Simulation summary

RuTi₂ (I4/mmm, tetragonal) by DFT-PBEsol => density of states within about 0.2 eV of the Fermi level 0.993 states/eV per atom, mean Fermi velocity 3.002 10⁵ m/s